| Compound | Symmetry | Case | Method | Remark | ω_max(Γ) [cm-1] |
|---|---|---|---|---|---|
| Pd₂AuIn₄ | C2/m, no. 12 | +4.5% shear deformation between [010] and [001] | r²SCAN | doubtful: the k-mesh, or the interpolation on it, may be too coarse; without LO-TO splitting | 169 |